Computed values

Crystal	Symmetry	Theory	Remark	Result
orthorhombic Co5B16	Pmma	DFT (r2SCAN)	-	mean net atomic charge of Co from Bader analysis 0.36 e; mean net atomic charge of B from Bader analysis -0.11 e
cubic MnPdZn2	Fm-3m	DFT (r2SCAN)	-	net magnetic moment μ 0.97 μB/atom
orthorhombic SrPb2NpO8	Cmmm	DFT (r2SCAN)	-	m_e*[001] 0.43 m0; effective mass of electrons along the crystallographic b axis 1.1 m0; effective electron mass in the a direction 1.8 m0
orthorhombic K2Cu2TiTe4	C222	r2SCAN+rVV10	-	electric field gradient V_zz at K -0.56 ×10²¹ V/m²; asymmetry parameter of the electric field gradient at K 0.28; abs(C_Q) for K 0.811 MHz; highest NQR transition frequency for K 0.411 MHz; electric field gradient V_zz at Ti 0.45 ×10²¹ V/m²; asymmetry parameter of the electric field gradient at Ti 0.02
monoclinic SrPuF5	C2/c	hybrid DFT (HSE06)	-	computed smallest valence-to-conduction band separation at the same k-point 3.42 eV
cubic Li4CaCu3F12	Im-3	r2SCAN shifted to the HSE06 gap	-	static refractive index n(0) 1.49; clamped-ion dielectric permittivity ε(∞) 2.23; RI at 589 nm 1.50; ν_d 83; photon energy hν at the 1 per micron onset of direct absorption 5.74 eV; computed absorption onset relative to the band gap 0.21 eV
orthorhombic Mg2Rh3In3	Immm	DFT (r2SCAN)	-	formation energy from the elements -0.43 eV/atom
orthorhombic SrCa4Rh2	Ima2	DFT (r2SCAN)	-	electric field gradient V_zz at Sr 3.95 ×10²¹ V/m²; asymmetry parameter of the electric field gradient at Sr 0.31; abs(C_Q) for Sr 29.1 MHz; highest NQR transition frequency for Sr 4.81 MHz
cubic VMo3	Fm-3m	DFT (r2SCAN)	-	vanadium 3d occupation number per atom 3.8; barycentre of the filled part of the V 3d band referenced to the Fermi energy -1.82 eV; molybdenum 4d occupation number per atom 5.2; barycentre of the filled part of the Mo 4d band referenced to the Fermi energy -2.64 eV
hexagonal Mg3Ir2In3	P-62m	DFT (r2SCAN)	metallic, and in good metals electrons carry most of the heat	B/G 2.54; longitudinal sound velocity 3.89 km s⁻¹; transverse speed of sound 1.97 km s⁻¹; average sound speed v_avg 2.21 km s⁻¹; Θ_D 247 K; κ_min 0.62 W m-1 K-1
Fe7Zn	I4/mmm	DFT (r2SCAN)	-	dip position in the reflection spectrum 470 nm; reflectance at the dip 49 %
hexagonal YNi2Rh3	P6/mmm	DFT (r2SCAN)	-	mean net atomic charge of Y from Bader analysis 1.84 e; mean net atomic charge of Ni from Bader analysis -0.12 e; mean net atomic charge of Rh from Bader analysis -0.53 e